## β-Ga2O3 [C2/m], C on O's site next to N on O's site, charge +1, on the O site with 3 Ga at 1.84 to 1.94 Å, atom: Ga with 3 O at 1.82 to 1.88 Å and 1 C at 1.96 Å, 2.0 Å from the defect
r2SCAN ΔSCF results
remark: such values missed their lab check, which had only other elements
gallium 2p core-electron binding energy minus its value at the same site in the defect-free lattice: -0.13 eV
Ga 2p core-level binding energy shift relative to the average over Ga sites in the perfect crystal: -0.09 eV
initial-state contribution to the Ga 2p core-level shift relative to the same site in the perfect crystal: 0.21 eV
core-hole screening component of the gallium 2p XPS chemical shift vs. the same crystallographic site in the defect-free crystal: -0.34 eV

## low-density non-crystalline InGaZnO₄ (mass density 5.53 g/cm³), In atom (bonded to 5 O at 2.07 to 2.21 Å), defect-free, melt-quenched sample 3
HSE06 on r2SCAN geometries results
remark: such values missed their lab check, which had only other elements; a learned potential made the glass
¹¹⁵In nuclear quadrupole coupling constant (C_Q): 326 MHz

## the reaction CNC(CH3)(O)NC* → CNC(CH3)NC* + O* on Rh(111)
rev-vdW-DF2 results
remark: not checked against measurements
Δ_rE for separately adsorbed species: -1.44 eV

## clean Mo(110), surface Mo atom (bonded to H and 10 Mo, and to 2 C of the adsorbate; 0.1 Å above the adsorbate-free surface's top heavy atom) beside the adsorbed product of the step Et* → CH2=CH2* + H* (earlier: Et is adsorbed alone), at a coverage of 0.89/nm²
PBEsol ΔSCF on r2SCAN+rVV10 geometries results
remark: the product may have lower forms
Mo 3d5/2 BE (vs. E_F, one-point calibration to experiment): 227.86 eV
XPS chemical shift of Mo 3d5/2 from the substrate component: -0.04 eV